compound; system; method; remark; zirconium 3d5/2 core-electron binding energy shift (ΔCEBE) from the same level in the substrate [eV]; Zr 3d5/2 initial-state shift vs. the substrate line [eV]; final-state (screening) contribution to the Zr 3d5/2 binding energy shift from the substrate line [eV]
surface-hydroxylated m-ZrO2(-111) (4.5 OH_br/nm²); "surface Zr atom (bonded to 6 O, and to O of the adsorbate; 1.5 Å below the adsorbate-free surface's top heavy atom; one of 2 alike) beside intact adsorbed RuO4, coverage 0.75 × 10¹⁴ cm⁻²"; r²SCAN ΔSCF on r²SCAN+rVV10 geometries; "its lab check passed, but had no case like this; a bond of the surface opens; less sure for a transition metal in a compound"; -0.03; -0.11; 0.08